Computed values

Formula	Space group	System	Method	Remark	Result
Fe$_4$Ni$_3$Pd$_2$Pt	P4mm	chromium incorporated on the iron sublattice (site 4 of 4), dopant: Cr, 25%	r²SCAN	-	length of lattice vector a 2.659 Å; average nearest-neighbor distance at the 12-coordinate dopant site 2.559 Å; volume change per atom 0.595 %
CaSe$_2$Y	P4/mmm	-	MS2	doubtful: it includes the strain energy of another functional's geometry	ΔE$_f$ -2.00 eV atom⁻¹
Co$_2$Ge$_2$Hf	Fmmm	-	optB88-vdW	-	density of states N(E) averaged over approximately E$_F$ ± 0.4 eV 0.682 states/eV per atom
(100) B$_2$Ba$_2$CoO$_6$ surface	C2/m	12.5 Å slab	r²SCAN	not the ground state	surface energy γ 0.75 J/m2
BrILa	P2$_1$/m	-	r2SCAN+D3(BJ)	-	density of states N(E) averaged over approximately E$_F$ ± 0.4 eV 0.652 states/eV per atom; arithmetic mean of the Voigt and Reuss shear moduli 7.84 GPa; aggregate Young's modulus Y (VRH) 20.32 GPa; ν$_H$ 0.296
ScRh3	Pm-3m	(311) surface, 3.5 Å film	HSE06	doubtful: it includes the strain energy of another functional's geometry	surface energy γ 2.34 J/m2
AcIPt	-	neutral platinum vacancy in a sheet, 24-site supercell	r²SCAN	-	ionisation energy 4.24 eV
(100) Ag$_2$CuInS$_4$ surface	I-4	8.4 Å slab	r2SCAN+D3(BJ)-ATM	doubtful: it includes the strain energy of another functional's geometry	surface energy γ 0.55 J/m2